DFT results

| Formula | Case | Functional | Work function (0.8 per nm²) [eV] | Mean Bader charge per adsorbate (0.8 per nm²) [e] | Work function (9.6 per nm²) [eV] | Mean Bader charge per adsorbate (9.6 per nm²) [e] | Work function (10.5 per nm²) [eV] |
|---|---|---|---|---|---|---|---|
| SiF adlayer on the Si-terminated WSi2(112) surface (tetragonal phase) | cell cross-section 1.24 nm^2 | rev-vdW-DF2 | 4.75 | -0.06 | 6.31 | 0.01 | 6.40 |